## alpha-Al$_{2}$O$_{3}$, Sb-on-Al substitution (Sb$_\text{Al}$), charge 0, atom: O with 3 Al at 1.81 to 1.91 Å, 1 Sb at 2.12 Å and 1 O at 2.32 Å, 2.1 Å from the defect
HSE06 ΔSCF on r2SCAN geometries results
remark: such values missed their lab check
O 1s core-level shift relative to the perfect crystal: -0.67 eV

## α-quartz SiO2 [P3221], B on Si's site next to C on O's site, charge +1, atom: O with 1 C at 1.28 Å and 1 Si at 1.76 Å, 1.3 Å from the defect
HSE06 ΔSCF on r2SCAN geometries results
remark: such values missed their lab check
O 1s core-level shift relative to the perfect crystal: 3.39 eV

## monoclinic ZrO$_{2}$ [P2$_{1}$/c, monoclinic], pair made of a C-on-O substitution and the O vacancy (C$_\text{O}$–V$_\text{O}$), charge 0, on the O site with 3 Zr at 2.05 to 2.16 Å and the O site with 4 Zr at 2.15 to 2.27 Å, atom: O with 4 Zr at 2.05 to 2.31 Å, 4.1 Å from the defect
PBEsol ΔSCF on r2SCAN geometries results
remark: such values missed their lab check
ΔE$_{B}$(O 1s) relative to the same site in the perfect lattice: 0.34 eV
O 1s core-level binding energy shift relative to the average over O sites in the perfect crystal: 0.57 eV

## Al$_{2}$O$_{3}$ on In$_{0.5}$Ga$_{0.5}$As(001) with cation termination, O atom (bonded to 3 Al at 1.80 to 1.96 Å; 2.7 Å from the defect's centre; 2.6 Å into the amorphous Al2O3 from the interface) at an O vacancy (charge +2; 3.3 Å into the amorphous Al2O3 from the interface) in a stack
PBEsol ΔSCF on HSE06 geometries results
remark: atoms' shifts narrowly missed their lab check; one small model of the interface; the alloy is an ordered stand-in
O 1s core-electron binding energy shift (ΔCEBE), zeroed at the interior average of the amorphous Al$_{2}$O$_{3}$ film without the defect: 0.13 eV
O 1s binding energy shift due to initial-state effects, relative to the line averaged over the interior of the amorphous Al$_{2}$O$_{3}$ before the defect is introduced: 0.63 eV
final-state contribution to the O 1s core-level shift relative to the mean line inside defect-free amorphous Al$_{2}$O$_{3}$: -0.50 eV

## amorphous In$_{3}$GaZn$_{2}$O$_{8}$ capped with amorphous Al$_{2}$O$_{3}$, O atom (bonded to 2 Al at 1.73 to 1.74 Å with an angle of 138°; 4.9 Å from the defect's centre; 1.8 Å into the amorphous Al2O3 from the interface) at an O vacancy (charge +2; 2.8 Å into the amorphous In3GaZn2O8 from the interface) in a stack
PBEsol ΔSCF on HSE06 geometries results
remark: atoms' shifts narrowly missed their lab check; one small model of the interface; includes a wider rearrangement of the stack; atoms move off their sites
ΔE$_{B}$(O 1s) relative to the same atom in the defect-free system: 0.70 eV
contribution of initial-state effects to the oxygen 1s XPS shift compared with the same atom without the defect: 0.86 eV
screening part of the defect-induced O 1s core-level shift (same atom, with vs. without the defect): -0.16 eV

## amorphous oxide of In and Zn in the atomic ratio 5:1, O atom (neighbours Zn at 2.00 Å (which has 4 O), In at 2.06 Å (4 O), In at 2.18 Å (6 O), In at 2.33 Å (6 O); 3.22 Å from the defect) at an O vacancy (charge 0; the missing O was bonded to 3 In and 1 Zn; nearest metals In at 1.8 Å, Zn at 2.4 Å, In at 2.6 Å, In at 2.7 Å and In at 3.0 Å)
LAK ΔSCF on r2SCAN geometries results
remark: not checked against measurements; a learned potential made the glass; it may ionize in a larger cell
O 1s binding energy relative to the average for oxygen in the defect-free film: 0.48 eV

## nitrided SiO$_{2}$ layer on (001)-oriented Si, O atom (bonded to 2 Si at 1.64 Å with an angle of 134°; 2.7 Å from the defect's centre; 0.2 Å into the amorphous SiO2 from the interface) at a regular Si-Si bond with added H (charge +1; 1.2 Å into the Si from the interface) in a stack
PBEsol ΔSCF on HSE06 geometries results
remark: atoms' shifts narrowly missed their lab check; one small model of the interface
O 1s core-electron binding energy shift (ΔCEBE), zeroed at the interior average of the amorphous SiO$_{2}$ film without the defect: -0.12 eV
O 1s binding energy shift due to initial-state effects, relative to the line averaged over the interior of the amorphous SiO$_{2}$ before the defect is introduced: 0.90 eV
final-state contribution to the O 1s core-level shift relative to the mean line inside defect-free amorphous SiO$_{2}$: -1.02 eV

## a-HfO$_{2}$ with OH coverage of 6.7 nm⁻², O atom (in CH3O3S; bonded to S) of reacted MeSO3H (split into CH3O3S (on Hf) and H (on O)), adsorbate coverage of 0.84 per nm²
PBEsol ΔSCF on r2SCAN+rVV10 geometries results
remark: not checked against measurements; one small patch, and a learned potential made the glass; other products may be lower
ΔBE(O 1s) relative to gas-phase MeSO3H (O bonded to S): -2.25 eV

## amorphous HfO2 on monolayer WS2, O atom (bonded to 1 H at 0.97 Å and 3 Hf at 2.42 to 2.49 Å; 1.8 Å into the amorphous HfO2 from the interface) in a stack
PBEsol ΔSCF on HSE06+D3(BJ) geometries results
remark: atoms' shifts narrowly missed their lab check; one small model of the interface
O 1s chemical shift from the average binding energy in the bulk-like region of the amorphous HfO$_{2}$: 1.63 eV
initial-state ΔBE(O 1s) vs. mean line in the a-HfO$_{2}$ interior: 1.09 eV
screening contribution to the O 1s binding energy shift relative to the average in the amorphous HfO$_{2}$ interior: 0.54 eV

## amorphous In-Ga-Zn-O (In:Ga:Zn = 2:1:1), O atom (of a hydroxyl; neighbours Zn at 2.06 Å (which has 4 O), In at 2.23 Å (5 O), In at 2.42 Å (6 O); H at 0.978 Å; 0.98 Å from the defect) at interstitial H (charge +1; as a hydroxyl; nearest metals Zn at 2.5 Å, In at 2.7 Å, In at 2.8 Å, In at 3.2 Å and In at 3.2 Å)
r2SCAN ΔSCF results
remark: a learned potential made the glass; without the cell's charged background, about 0.2 eV higher per unit of positive charge
O 1s binding energy relative to the average for oxygen in the defect-free film: 1.58 eV

## SiO2 on the polar faces of 4H-SiC (model 2), O atom (bonded to 2 Si at 1.61 to 1.62 Å with an angle of 137°; 5.6 Å into the amorphous SiO2 from the interface at the C face (000-1) of 4H-SiC) in a stack
PBEsol ΔSCF on HSE06 geometries results
remark: atoms' shifts narrowly missed their lab check; one small model of the interface
O 1s chemical shift from the average binding energy in the bulk-like region of the amorphous SiO$_{2}$: -0.05 eV
initial-state ΔBE(O 1s) vs. mean line in the a-SiO$_{2}$ interior: -0.01 eV
screening contribution to the O 1s binding energy shift relative to the average in the amorphous SiO$_{2}$ interior: -0.04 eV

## cuprite (Cu$_{2}$O), Cl-on-O substitution (Cl$_\text{O}$), charge +1, atom: O with 4 Cu at 1.83 to 1.84 Å, 3.6 Å from the defect
PBEsol ΔSCF on r2SCAN geometries results
remark: such values missed their lab check
O 1s core-level shift relative to the perfect crystal: 0.53 eV

## monoclinic HfO$_{2}$(001)/amorphous SiO$_{2}$ stack, O atom (bonded to 1 Si at 1.71 Å and 2 Hf at 2.08 to 2.12 Å; 2.0 Å from the defect's centre; 0.1 Å into the monoclinic HfO2 from the interface) at an O vacancy (charge -1; spin moment 1 μB; 0.2 Å into the monoclinic HfO2 from the interface) in a stack
r2SCAN ΔSCF on HSE06 geometries results
remark: atoms' shifts narrowly missed their lab check; one small model of the interface; the mean of any spin-split line
ΔE$_{B}$(O 1s) relative to the same atom in the defect-free system: -0.77 eV

## O-precovered Ru(0001) (0.25 ML, hcp sites, 2×2), O atom (in CH3O3S; bonded to S, and to Ru of the surface; one of 3 alike) of reacted MeSO3H (split into CH3O3S (on Ru) and H (on O)), adsorbate coverage of 0.99 per nm²
RPBE ΔSCF on r2SCAN+rVV10 geometries results
remark: not checked against measurements; other products may be lower
core-level O 1s binding-energy shift (relative to O bonded to S in gaseous MeSO3H, after adding the adsorbate-free surface's work function): -1.14 eV

## amorphous In-Ga-Zn-O (In:Ga:Zn = 1:2:1), O atom (neighbours Ga at 1.85 Å (which has 4 O), Ga at 1.87 Å (4 O), In at 2.14 Å (5 O)), quenched, defect-free, sample ID 1
r2SCAN ΔSCF results
remark: not checked against measurements; a learned potential made the glass
O 1s binding energy relative to the average for oxygen in the defect-free film: 0.65 eV

## amorphous In-Ga-Zn-O (In:Ga:Zn = 10:1:1), O atom (of those within 4 Å) whose 1s level changes most at an O vacancy (charge +2)
LAK ΔSCF on r2SCAN geometries results
remark: not checked against measurements; a learned potential made the glass; without the cell's charged background, about 0.2 eV higher per unit of positive charge; some sites aren't minima in HSE06; some sites include a lasting rearrangement of the glass
average O 1s chemical shift from the mean oxygen binding energy in the defect-free film (16 sites): 0.43 eV
O 1s core-level binding energy shift relative to the O average in the defect-free film (minimum over 16 sites): -0.27 eV
XPS binding-energy shift of O 1s from the oxygen average in the defect-free film (highest value among 16 sites): 1.16 eV
average O 1s binding energy of the 3 sites bonded to 3 In and 1 Zn minus the average for O in the defect-free film: 0.45 eV
O 1s XPS binding-energy shift from the element's average in the defect-free film (mean over the 6 sites 4-fold coordinated by In): 0.31 eV